Computed values

amorphous HfO2 with a surface fluorine density of 6.7 nm⁻², surface O atom (bonded to Hf, and to Mo of the adsorbate; 2.5 Å below the adsorbate-free surface's top heavy atom) beside intact adsorbed MoF6, areal coverage of 0.84 per square nanometer | r²SCAN on r²SCAN+rVV10 geometries (remark: one small patch, and a learned potential made the glass; the surface is metastable, as it has a lower form; a bond of the surface opens) | Bader charge of O (ground state) -0.97 e
gas-phase conversion of NbCl2F3 to NbCl3F2 via protonolysis by HCl with release of HF | ωB97X-D3(BJ) | reaction entropy at 298 K and 1 bar -12.7 J/(mol K) | zero-point contribution to the reaction enthalpy 4.1 kJ/mol
Si(001)-(2×1) with no spectator adsorbates around the reaction site, reaction I* + H* → HI(g) (recombinative desorption) at facing atoms of two dimer rows (Si-I and Si-H), lateral cell area of 2.36 nm² | rev-vdW-DF2//r²SCAN+rVV10 (remark: r2SCAN+rVV10 missed its lab check on barriers; a spin crossing wasn't calculated; a state with two lone dangling bonds may have a lower, spin-polarized form; no saddle was found) | activation barrier 2.38 eV
hydroxylated rutile SnO2(110), with 4.7 terminal OH and 4.7 bridging OH per nm², reaction OH* + H2S → SH* + H2O (surface group's replacement), 1.29 nm² cell | r²SCAN+rVV10 (remark: not checked against measurements; sensitive to the slab's thickness) | adsorption energy before reaction (negative if bound) -0.37 eV | reaction energy (from the separated reactants to the separated products) -0.13 eV | reaction energy (from the separated reactants to the adsorbed products, before desorption) -0.47 eV | desorption energy of the gaseous product 0.34 eV
a single Ga adatom on monolayer MoTe2 | r²SCAN+rVV10 (remark: this method missed its lab check on metal adatoms) | adsorption energy from the free atom (negative if bound) -1.372 eV
GaAs (gallium arsenide), nearest-neighbor V_Ga–Se_As pair, charge state -2 | r2SCAN | Bader charge of As (mean over 3 atoms 2.8 Å from the defect's centre) -0.52 e | Bader charge of Ga (mean over 3 atoms 3.1 Å from the defect's centre) 0.72 e | Bader charge of Ga (mean over 6 atoms 4.1 Å from the defect's centre) 0.63 e | Bader charge of Ga (mean over 3 atoms 4.9 Å from the defect's centre) 0.64 e
Si2Cl6/GaN(0001) with OH and H2O on the top-layer Ga atoms in a 3:1 ratio, non-dissociative adsorption, θ = 0.95 nm⁻² | r²SCAN+rVV10 (remark: partly dissociated, with a bond stretched by over 18%; the slab has an unscreened polarization field; the surface is metastable, as it has a lower form; at best metastable, as a reacted form is lower in r2SCAN+rVV10; a bond of the surface opens) | deformation energy of the surface 3.30 eV | deformation energy of the adsorbate 3.88 eV | interaction energy of the deformed adsorbate and surface -8.15 eV | nonlocal dispersion term of the adsorption energy -0.64 eV
CH3CHCHC on a tetragonal MoSi2(110) surface terminated by both Mo and Si atoms | rev-vdW-DF2 (remark: this method missed its lab check) | formation energy (against CH4(g) and H2(g)) 2.82 eV
perovskite BaZrO3 with 1 Ga for Zr and 1 F for O in 8 formula units, lowest arrangement found, stress-free, space group P4, pseudocubic axes a ≤ b ≤ c | r²SCAN+rVV10 (remark: not checked against measurements; functionals disagree on whether it's polar; includes local shifts around the defects) | mean polar displacement of Zr along a 0.000 Å | mean polar displacement of Zr along b 0.000 Å | mean polar displacement of Zr along c 0.028 Å | ionic polarization from formal charges 1.6 μC/cm²
additional C atom in a-Ta36Si14N50, in one cell, at the most stable site, with nearby atoms Si 1.91, Ta 2.08, Ta 2.15, Ta 2.28 Å away | r2SCAN (remark: a most stable site has a host atom moved to another place, and a lower one may have been missed; a learned potential made the glass) | Bader charge of C -1.98 e | rough partial volume of C 2.6 Å³ | largest displacement of a host atom (one of N) 2.05 Å
amorphous In2O3 with an amorphous HfO2 overlayer, O atom (bonded to 2 Hf at 2.06 to 2.13 Å and 1 La at 2.24 Å; bonded to the added La; 2.8 Å into the amorphous HfO2 from the interface) at an O vacancy with 2 La in place of 2 Hf beside it (charge 0; 1.6 Å into the amorphous HfO2 from the interface) in a stack | HSE06 ΔSCF (remark: atoms' shifts narrowly missed their lab check; one small model of the interface; includes a wider rearrangement of the stack; includes this model's interface dipole) | core-level O 1s binding-energy shift (relative to the mean line inside the amorphous In2O3 without the defect) -0.58 eV
Ni2Al3 (P-3m1), B trapped at a vacancy of Al, the lowest of the inequivalent Al sites, B next to 6 Ni and 6 Al, including the vacancy's formation, B taken from α-rhombohedral B, removed Al referred to the pure element | r2SCAN (remark: not checked against measurements) | solution energy (without zero-point energy) 2.10 eV